{"compound": "ordered Cd0.375Hg0.125Mg0.5S0.25Se0.75", "space_group": "No. 8", "method": "DFT-HSE06", "crystal density [g/cc]": 4.542, "mean NN distance [angstrom]": 2.559, "lattice parameter a [angstrom]": 28.44, "lattice parameter b [angstrom]": 4.246, "lattice parameter c [angstrom]": 7.352, "lattice angle β of the conventional cell [deg]": 105.0}
{"compound": "Y2VIr3", "space_group": "R-3m", "method": "PBEsol+DMFT", "largest long-lived d-shell local moment in the paramagnetic state [μB]": 0.233, "max. d-shell μ_inst [μB]": 1.836, "m*/m_band": 1.109}
{"compound": "ordered Ba0.5Sr0.5BiCuS3", "space_group": "No. 38", "method": "WC", "remark": "doubtful", "conduction-band effective mass [m_0]": 0.35}
{"compound": "Ga3Al3N5As", "space_group": "P3m1", "system": "neutral F interstitial, 48-atom cell, from the pure elements", "method": "DFT-r2SCAN", "formation energy E_f [eV]": -3.93}
{"compound": "La5GeSe4", "space_group": "I4/m", "system": "neutral Se interstitial, 30-atom cell", "method": "DFT (LDA)", "electronic density of states near the Fermi level (within about 0.4 eV) [states/eV per atom]": 0.395}
{"compound": "CsLaTe2 (11-20)", "space_group": "No. 160", "system": "thickness t = 9.3 Å", "method": "SG4", "ionisation energy [eV]": 4.16}
{"compound": "TbSeO3Cl", "space_group": "Pnma", "method": "DFT-HSE06", "maximum local spin moment [μB]": 5.889}
{"compound": "Hf5VAg4", "space_group": "No. 65", "method": "MACE-MPA-0 (machine-learned potential)", "cell volume per atom [Å3/atom]": 19.3}
{"compound": "cuprite cuprous oxide", "system": "P atom occupying a Cu lattice site, 1 in every 32 substituted", "method": "DFT-PBEsol", "remark": "doubtful: the moment doesn't fit the electron count, so bands are partly filled on this k-mesh", "total spin magnetic moment of the cell [μB]": 1.407, "maximum local spin moment [μB]": 0.213}
{"compound": "Ta2Co3Au2 (0001)", "space_group": "No. 166", "system": "thickness t = 13.3 Å", "method": "EAM (force field)", "surface energy γ [J m⁻²]": 0.70}
{"compound": "PtNi2Ga", "space_group": "No. 119", "method": "MS-PBEl", "electronic density of states near the Fermi level (within about 0.4 eV) [states/eV per atom]": 1.153}
{"compound": "Cd2OSe (1 1 0)", "space_group": "No. 36", "system": "thickness t = 10.8 Å", "method": "HSEsol", "remark": "doubtful: the cells may differ in a second way, such as a distortion that only some of them made, so their differences needn't come from the stated change", "theoretical energy gap [eV]": 1.54}
{"compound": "MgPt5P", "space_group": "No. 123", "system": "Se atom occupying a P lattice site, 1 in every 4 substituted", "method": "DFT-PBEsol", "energy of substitution [eV]": 2.08}
{"compound": "magnesium orthosilicate", "space_group": "No. 36", "system": "W atom occupying a Si lattice site, 1 in every 10 substituted", "method": "DFT-HSE06", "remark": "doubtful: two programs disagree under PBEsol", "maximum local spin moment [μB]": 0.973}
{"compound": "2H-niobium ditelluride", "method": "DFT (LDA)", "electronic density of states near the Fermi level (within about 0.2 eV) [states/eV per atom]": 0.823}
{"compound": "strontium orthosilicate", "space_group": "No. 11", "method": "HISS", "theoretical energy gap [eV]": 7.10}
{"compound": "Ti5VRh6", "space_group": "Immm", "method": "DFT-r2SCAN", "lattice parameter a [angstrom]": 4.157, "lattice parameter b [angstrom]": 6.880, "lattice parameter c [angstrom]": 12.15, "crystal density [g/cc]": 8.673, "mean NN distance [angstrom]": 2.581, "minimum nearest-neighbour distance [angstrom]": 2.555}
{"compound": "Ti2VC3", "space_group": "I4/mmm", "system": "(100) surface, 9.0 Å film", "method": "DFT-r2SCAN", "work function φ [eV]": 4.00}
{"compound": "Ta7Fe6", "space_group": "R-3m", "system": "(10-11) surface, 8.4 Å film", "method": "DFT-r2SCAN", "remark": "doubtful", "surface energy γ [J m⁻²]": 2.99}
{"compound": "Ca5Ag (1 0 0)", "space_group": "No. 12", "system": "thickness t = 12.1 Å", "method": "DFT-r2SCAN", "remark": "doubtful", "electronic density of states near the Fermi level (within about 0.2 eV) [states/eV per atom]": 1.133}
{"compound": "ordered Mg0.4Cd0.6S0.8Te0.2", "space_group": "No. 160", "method": "DFT-PBEsol", "B_0 [GPa]": 54}
{"compound": "Tl2Te3", "space_group": "C2/c", "system": "(010) surface, 12.9 Å film", "method": "DFT-HSE06", "electron affinity (EA) [eV]": 3.79}
{"compound": "VOBr2", "space_group": "Immm", "system": "sheet, 1 layer", "method": "r2SCAN+rVV10", "electron affinity (EA) [eV]": 6.43}
{"compound": "Cs3KIn6", "space_group": "I-4m2", "method": "PET-OMat-S (machine-learned potential)", "remark": "doubtful: the cell and its end members may not have kept one structure", "formation energy referenced to the I4/mmm phases of Cs2In3 and K2In3 [meV per atom]": 1.538}
{"compound": "ordered Zn0.75Cd0.25SnAs1.5Sb0.5", "space_group": "No. 1", "method": "DFT-r2SCAN", "cell volume per atom [Å3/atom]": 27.6}
{"compound": "ordered MoVS3.5Se0.5", "space_group": "No. 1", "system": "Ta atom occupying a Mo lattice site (next to 5 S and 1 Se), 1 in every 4 substituted", "method": "r2SCAN+D3(BJ)", "lattice parameter a [angstrom]": 3.206, "lattice parameter b [angstrom]": 5.572, "lattice parameter c [angstrom]": 12.57, "mean distance between the dopant and its 6 nearest neighbours [angstrom]": 2.447, "ΔV/V (per-atom volumes) [%]": 1.973}
{"compound": "Na3MoO3F3", "space_group": "No. 146", "method": "CHGNet 0.3.0 (machine-learned potential)", "B_0 [GPa]": 38}
{"compound": "Sc3ZrN4", "space_group": "Cmmm", "system": "neutral Zr vacancy, 32-atom cell", "method": "DFT-r2SCAN", "electronic density of states near the Fermi level (within about 0.4 eV) [states/eV per atom]": 0.011}
{"compound": "La3CuGeS7", "space_group": "No. 173", "system": "Bi atom occupying a S lattice site (site 2 of 3), 1 in every 14 substituted", "method": "PBEsol+U", "remark": "doubtful", "total spin magnetic moment of the cell [μB]": 0.500, "maximum local spin moment [μB]": 0.184}
{"compound": "MgAgCl3 (10-11)", "space_group": "No. 148", "system": "thickness t = 10.7 Å", "method": "DFT-PBEsol", "surface energy γ [J m⁻²]": 0.27}
{"compound": "WRh3", "space_group": "No. 194", "system": "Cr atom occupying a W lattice site, 1 in every 6 substituted", "method": "DFT-PBEsol", "electronic density of states near the Fermi level (within about 0.4 eV) [states/eV per atom]": 0.783, "spin polarization P close to the Fermi level [%]": 13.11, "total spin magnetic moment of the cell [μB]": 1.158, "maximum local spin moment [μB]": 1.578}
{"compound": "Hf3Co2Cu", "space_group": "P4/mmm", "system": "(110) surface, 6.7 Å film", "method": "DFT-PBEsol", "theoretical energy gap [eV]": 0.00}